First-principles data

Calculations on an added helium atom in amorphous Ti35Si22N43 (mean of the per-cell values) with DFT-r2SCAN (remark: not checked against measurements; the glass itself settled at a site, which makes this unsure; a most stable site has a host atom moved to another place, and a lower one may have been missed; leaves out a cell whose lowest site has an imaginary mode; a learned potential made the glass) yield a zero-point correction to the solution energy at the most stable site (from He gas) of 0.06 eV and a zero-point correction to the activation energy of diffusion of 0.03 eV.